ωB97M-V//ωB97X-D3(BJ) run on gaseous Nb(tBu)Cl4, name: (tert-butyl)tetrachloroniobium finished: change in cation energy upon optimization from the neutral structure to loosely bound fragments = -2.30 eV, anion relaxation energy (E_relaxed − E_neutral geometry) = -0.35 eV
r2SCAN+rVV10 run on (101) face of alpha-cristobalite SiO2 with 2.4 O-bound trimethylsilyl groups and 2.4 OH groups per square nanometre, O atom (in a molecule with no bond to the surface; bonded to C and Hf; one of 4 alike) of intact adsorbed Hf(OMe)4, at a coverage of 0.61/nm² (remark: one of several forms of this termination) finished: internuclear distance of the oxygen-carbon bond = 1.39 Å, internuclear distance of the oxygen-hafnium bond = 1.92 Å, z coordinate relative to the highest non-hydrogen atom of the slab without adsorbate = 1.7 Å
HSE06 on r2SCAN geometries run on amorphous In-Zn oxide (In:Zn = 2:1), O atom (bonded to 3 In and 1 Zn at 2.09 to 2.38 Å), defect-free, quenched sample 7 (remark: such values missed their lab check; a learned potential made the glass) finished: C_Q(¹⁷O) = 4.06 MHz
RPBE run on platinum (Pt) in Fm-3m, single vacancy paired with a substitutional Ni atom, at the global minimum of its migration energy profile finished: on-site magnetic moment of the solute = 0.9 Bohr magnetons, defect-induced change in total magnetic moment = 4.2 Bohr magnetons
rev-vdW-DF2 run on zinc-blende ZnS(110), with one H2S for each top Zn, a third of them split into SH and H, band of the S-H stretch of weakly hydrogen-bonded SH bonded to three Zn (2 modes per cell), 1.2 nm² cell finished: avg. bond length (stretching bonds) = 1.365 Å
HSE06 hybrid DFT run on wurtzite gallium(III) nitride, Ga monovacancy paired with a B-on-Ga substitution, minimum-energy configuration at every charge state (remark: not checked against measurements) finished: lowest principal value of the defect elastic dipole, q = -2, Fermi energy at the valence-band maximum (expansion positive) = -15.0 eV, intermediate principal double-force moment of the defect (elastic dipole, positive = expansive), charge -2, Fermi level at the top of the valence band = -10.1 eV, highest principal component of the elastic dipole tensor, P_max (charge state -2, Fermi level at the valence band maximum, positive for expansion of the host) = -9.7 eV
DD-PBE0 on HSE06 geometries run on beta-Si3N4 in P63/m, Pd on Si's site, charge -1, spin 3/2, about Cs symmetry, nucleus: N with 2 Si at 1.68 Å and 1 Pd at 2.03 Å, 2.03 Å from the atom with the most spin (remark: the ground state is unsure) finished: isotropic hyperfine parameter A_iso of ¹⁴N = 19.0 MHz, dipolar hyperfine coupling T of ¹⁴N (A∥ = A_iso + 2T) = 2.62 MHz, ¹⁴N NQCC = -2.13 MHz, Voronoi spin population of the atom = 0.258 electrons
DFT (PBEsol) run on amorphous InGaZnO4 surface with 6.9 OH groups per nm², band of the Ga-O stretch of O bonded to Ga and Mo (mixed with the Mo-O stretch of O bonded to Ga and Mo; one mode per cell) at the reacting site before the step O-MoO2Cl* + H2O → O-MoO2(OH)* + HCl (earlier: MoO2Cl2 binds at O-H and loses Cl as HCl), in-plane cell area of 1.2 nm² (remark: not checked against measurements; one small patch, and a learned potential made the glass; less sure, as it couples to atoms that were held; rough, from few k-points) finished: per-cell infrared absorption intensity summed over x and y in the surface plane = 7.4 km/mol